Within RPBE//r²SCAN+rVV10, the reaction Sn(NH2)2* + F* + NH3(g) → Sn(NH2)3* + HF(g) at a top Sn atom (originally bonded to 6 F) on SnF4(001) (cell area 1.65 nm²) (remark: not checked against measurements) is found to have a ΔE of ligand uptake of 0.13 eV.
The N-In pair (N_O–In_Zn) in ZnO (zinc oxide) (charge +1, spin 1/2, about C1 symmetry, nucleus: Zn with 3 O at 1.95 to 1.99 Å and 1 N at 1.99 Å, 1.99 Å from the atom with the most spin) was studied in HSE06 (remark: the isotropic part lacks core polarization), where its principal component of A(⁶⁷Zn) with the smallest absolute value equals -6.67 MHz, its zinc-67 hyperfine interaction along the principal axis of intermediate coupling strength equals -15.2 MHz and its ⁶⁷Zn principal hyperfine coupling constant (largest in magnitude) equals -20.5 MHz.
Interstitial Mo in α-alumina (charge +2, spin 1, about S6 symmetry, nucleus: Al with 6 O at 1.81 to 2.03 Å, 2.88 Å from the atom with the most spin, mean of 6 alike) was studied in PBEsol on HSE06 geometries (remark: the isotropic part lacks core polarization), where its ²⁷Al isotropic hyperfine coupling constant equals 5.53 MHz and its ²⁷Al anisotropic hyperfine constant b (A∥ = a + 2b) equals 0.75 MHz.
a Si vacancy near the interface of Si3N4 on Si(001) (3.8 Å into the Si from interface 1, at a site bonded to 4 Si) was studied in HSE06 (remark: one site in one model; the defect moves or rebonds away from this site; includes a wider rearrangement of the stack; the carrier is trapped on other atoms nearby; not converged with the cell's size; this method missed its lab check), where its effective correlation energy U for defect charge q = +1 equals -0.12 eV.
Within ωB97M-V/C-PCM//B3LYP-D4, the aqueous etch step in which HF2⁻ breaks the Si-O bond of the Si(OH)3-OSi(CH3)3 cluster (a model for a silylated oxide or low-k layer) (3 added explicit waters, c(etchant) = 1 mol/L, along the associative path) (remark: this method missed its lab check) is found to have a free energy of activation ΔG_act (25 °C, max. rise from reactants or any prior minimum) of 91.3 kJ/mol and a decadic logarithm of the Eyring–Polanyi rate per bond in s⁻¹ at 25 °C with etchant at 1 mol dm⁻³ of -3.2.
The reaction O-SnBr3* + H2O → O-SnBr2(OH)* + HBr (co-reactant's ligand exchange; following O-H* + SnBr4 → O-SnBr3* + HBr; the grafted Sn is bonded to one O of the surface) on (101)-oriented alpha-cristobalite SiO2 with a silanol number of 4.9 OH/nm2 (all single silanols) (simulation cell of area 1.63 nm²) was studied in HSE06-D3(BJ)//r²SCAN+rVV10, where its calculated band gap of the thin slab before the reaction step (surface states included) equals 4.89 eV, its vacuum-referenced highest occupied level of the unreacted slab equals -8.59 eV, its slab LUMO energy relative to vacuum before the reaction step equals -3.71 eV, its calculated HOMO–LUMO gap of the thin slab at the TS (including surface states) equals 3.47 eV, its calculated final-state band gap E_g of the thin slab (with surface states, without any gas-phase product) equals 5.32 eV and its post-reaction HOMO level of the slab relative to E_vac (any gaseous by-product removed) equals -8.77 eV.
Y substituting for Zn in MgZn7Se8 [F-43m, #216] (ordered alloy, Wyckoff position 4b, coordinated by 4 Se at an average distance of 2.47 Å) was studied in HSE06, where its closest yttrium–selenium distance, charge state +1 equals 2.69 Å and its Y displacement from the ideal lattice site, charge state +1 equals 0.04 Å.
Within r²SCAN ΔSCF on HSE06 geometries, a Ga atom (bonded to 5 O at 1.85 to 2.20 Å; 3.3 Å from the defect's centre; 4.1 Å into the amorphous InGaZnO4 from the interface) at interstitial H (charge +1; 6.8 Å into the amorphous InGaZnO4 from the interface) in a stack of amorphous InGaZnO4 capped with amorphous HfO2 (remark: atoms' shifts narrowly missed their lab check; one small model of the interface) is found to have a defect-induced shift in the Ga 2p binding energy of the same atom of 0.50 eV.
HMe-amd adsorbed on Al-terminated Ni2Al3(10-11) (HMe-amd: N,N'-dimethylacetamidine) was studied in rev-vdW-DF2 (remark: this method missed its lab check), where its surface binding energy of the adsorbate, E_b (negative if bound) equals -2.61 eV and its formation energy w.r.t. CH4(g) + NH3(g) + H2(g) equals 1.94 eV.
N2H4 on Cp-precovered Rh(211) (1.7 Cp/nm²) (A = 1.78 nm²) was studied in rev-vdW-DF2 (remark: the search may have missed a lower arrangement of the layer), where its d_min(N–Rh), adsorbate N to surface Rh equals 2.17 Å, its maximum N–H bond distance in the adsorbate equals 1.04 Å and its nitrogen–nitrogen bond length in the adsorbate equals 1.46 Å.
The metal atom (of those within 4 Å) whose 1s level changes most at an O vacancy (charge +2) in amorphous mixed oxide of indium, gallium and zinc in the atomic proportions 2:1:1 was studied in LAK ΔSCF on r²SCAN geometries (remark: not checked against measurements; a learned potential made the glass; some sites include a lasting rearrangement of the glass), where its 1-sigma scatter of the In 3d core-electron binding energy shift (ΔCEBE) across 17 sites where the atom concerned is indium equals 0.38 eV.
Within r2SCAN, a free-standing 1 nm diameter [111] nanowire of ScAl [Pm-3m] (24 atoms per repeat, as Al12Sc12) is found to have a broken-bond fraction of the ideal bulk-truncated structure (bulk bonds ≤ 3.51 Å) of 29 % and a fraction of undercoordinated atoms in the ideal bulk-cut structure of 75 %.